DFT results

At the RPBE on r2SCAN+rVV10 geometries level, Mo on free-standing pristine 1L 1H-WSe2 under +2% biaxial strain (tensile) (remark: not checked against measurements; the top is a crossing of two electronic states; a trap on the path costs more to leave; assumes that the spin changes freely) shows a trans-sheet penetration energy barrier measured from the as-landed position of 0.64 eV.
According to HSE06+rVV10 on r2SCAN+rVV10 geometries, one lithium atom on an unsupported 1T-phase PtSe2 monolayer with one selenium vacancy on the upper side (remark: not checked against measurements) has a through-sheet diffusion barrier from above, starting at the landing site of 1.15 eV and a permeation barrier through the sheet from the lower side, relative to the adsorption site where the atom lands of 1.02 eV.
According to r2SCAN+rVV10, one Pb atom on free-standing graphene with a 21.8° tilt boundary of pentagons and heptagons (remark: not checked against measurements; assumes that the spin changes freely) has a trans-sheet penetration energy barrier measured from the as-landed position of 9.79 eV.
According to HSE06+rVV10 on r2SCAN+rVV10 geometries, Cr adatom on freestanding h-BN monolayer with a B vacancy, biaxially stretched by 6% (remark: not checked against measurements; leaving the opening costs more) has a trans-sheet penetration energy barrier measured from the as-landed position of 0.34 eV.
According to rev-vdW-DF2 on r2SCAN+rVV10 geometries, a lone cobalt (Co) atom on free-standing pristine graphene, lattice stretched 6% in both in-plane directions (remark: not checked against measurements) has a trans-sheet penetration energy barrier measured from the as-landed position of 2.56 eV.
At the r2SCAN+rVV10 level, an Re adatom on suspended graphene with a double vacancy in which 4 of the edge carbons are substituted by O (remark: not checked against measurements; the atom falls into the opening, which then holds it; a hop in from further out wasn't calculated; leaving the opening costs more) shows a trans-sheet penetration energy barrier measured from the as-landed position of 0.00 eV.
According to r2SCAN+rVV10, Sc adatom on pristine freestanding monolayer h-BN (remark: not checked against measurements; assumes that the spin changes freely) has a trans-sheet penetration energy barrier measured from the as-landed position of 5.22 eV.
At the RPBE on r2SCAN+rVV10 geometries level, Bi (single atom) / free-standing pristine 1L 1T-SnS2 (remark: not checked against measurements) shows a trans-sheet penetration energy barrier measured from the as-landed position of 2.68 eV and a cross-layer diffusion barrier from the global-minimum site of 3.25 eV.
According to RPBE on rev-vdW-DF2 geometries, one Ta atom on free-standing monolayer 1H-TaS2 with O in place of one S of the upper face (remark: not checked against measurements) has a through-sheet diffusion barrier from above, starting at the landing site of 2.41 eV and a permeation barrier through the sheet from the lower side, relative to the adsorption site where the atom lands of 2.71 eV.
At the rev-vdW-DF2 on r2SCAN+rVV10 geometries level, Pt adatom on free-standing single-layer 1H-MoS2 containing three empty S columns about one ring (remark: not checked against measurements; assumes that the spin changes freely; leaving the opening costs more) shows a trans-sheet penetration energy barrier measured from the as-landed position of 0.70 eV.
At the r2SCAN+rVV10 level, one Mo atom on free-standing monolayer 1H-MoS2 with Nb in place of one Mo (remark: not checked against measurements; a trap on the path costs more to leave; assumes that the spin changes freely) shows a trans-sheet penetration energy barrier measured from the as-landed position of 3.05 eV.
According to RPBE on rev-vdW-DF2 geometries, lone rhenium atom on a free-standing one-layer 1H-TaS2 membrane with one missing S atom in the top face (remark: not checked against measurements) has a through-sheet diffusion barrier from above, starting at the landing site of 2.18 eV and a permeation barrier through the sheet from the lower side, relative to the adsorption site where the atom lands of 2.18 eV.
At the rev-vdW-DF2 level, lone manganese atom on a free-standing one-layer 1H-TaS2 membrane with one missing S atom in the top face (remark: not checked against measurements; assumes that the spin changes freely) shows a through-sheet diffusion barrier from above, starting at the landing site of 2.06 eV and a permeation barrier through the sheet from the lower side, relative to the adsorption site where the atom lands of 2.26 eV.
According to rev-vdW-DF2 on r2SCAN+rVV10 geometries, one Cr atom on suspended single-layer 1H-MoTe2 with two vertically aligned Te vacancies, one per face (remark: not checked against measurements; assumes that the spin changes freely; leaving the opening costs more) has a trans-sheet penetration energy barrier measured from the as-landed position of 0.62 eV.
According to RPBE on r2SCAN+rVV10 geometries, one Cu atom on free-standing graphene with a six-atom hole (one ring) whose 6 rim atoms are replaced by O (remark: not checked against measurements) has a trans-sheet penetration energy barrier measured from the as-landed position of 0.46 eV.
At the r2SCAN+rVV10 level, Hf single atom on suspended monolayer h-BN with a single V_N defect (remark: not checked against measurements; a trap on the path costs more to leave; from below, a trap on the path costs more to leave; the highest hop lies on one face, not in the crossing; leaving the opening costs more) shows a through-sheet diffusion barrier from above, starting at the landing site of 1.83 eV and a permeation barrier through the sheet from the lower side, relative to the adsorption site where the atom lands of 1.83 eV.